DFT results

HSE06 run on m-hafnium(IV) oxide, lithium interstitial finished: metastable (0/+) charge transition level above the VBM = 5.43 eV, metastable donor ionization energy (0/+) = 0.26 eV